Simulation summary

wurtzite ZnO, Se substitutional on O, charge +1, spin 1/2, about C1 symmetry, nucleus: O with 4 Zn at 1.95 to 1.99 Å, 3.27 Å from the atom with the most spin
functional: HSE06
local p-channel spin population (PAW-sphere projection): 0.058 electrons

Ag on the Si site at the Σ11 (113)[1-10] symmetric tilt grain boundary of fluorite-structured CoSi2, 1.07 solute atoms/nm²
functional: PBEsol
remark: not checked against measurements
energy of segregation from the same kind of site in bulk CoSi2 to the most stable site (negative if bound): -1.36 eV

amorphous InGaZnO4, O atom (neighbours In at 2.08 Å (which has 5 O), In at 2.08 Å (5 O), In at 2.18 Å (5 O); 2.66 Å from the defect) at an O vacancy (charge +1; the missing O was bonded to 2 In and 2 Zn; nearest metals Zn at 1.9 Å, In at 2.1 Å, In at 2.4 Å, Ga at 3.0 Å and Zn at 3.4 Å)
functional: HSE06 on r²SCAN geometries
remark: not checked against measurements; a learned potential made the glass; it may ionize in a larger cell; this form is never the stable one in HSE06
isotropic hyperfine interaction constant of the ¹⁷O nucleus: -48.1 MHz
smallest-magnitude ¹⁷O A-tensor principal component: -39.7 MHz
¹⁷O HFC tensor principal value of intermediate magnitude: -39.9 MHz
largest-magnitude principal value of the ¹⁷O hyperfine tensor: -64.8 MHz

clean Ir(111), surface Ir atom (bonded to 9 Ir, and to N of the adsorbate; 0.1 Å above the adsorbate-free surface's top heavy atom) beside intact adsorbed HNMe2, surface concentration Γ = 0.98 nm⁻²
functional: r²SCAN on r²SCAN+rVV10 geometries
ground-state q_Bader(Ir): 0.11 e
Bader atomic charge q(Ir) in the core-hole final state, hole charge counted: -0.05 e